{"formula": "alpha-GeTe", "sg": "R3m", "xc": "r2SCAN meta-GGA", "energy relative to the rock-salt phase [meV per atom]": -33.66}
{"formula": "hexagonal NbN", "sg": "P6_3mc", "xc": "WC", "remark": "doubtful: it includes the strain energy of another functional's geometry", "energy relative to the rock-salt phase [meV per atom]": 262.2}
{"formula": "hexagonal NaCl", "sg": "P6_3/mmc", "xc": "PET-MAD-S 1.6 (machine-learned potential)", "energy relative to the rock-salt phase [meV per atom]": 65.59}